Computed values

Within r2SCAN+rVV10, HgCd2Cl6 (#12) is found to have a mean electron effective mass of 0.48 m_e.
Within r2SCAN+rVV10, C19H15BBrNO2 (#2) is found to have a distance to the next valence band of 0.01 eV.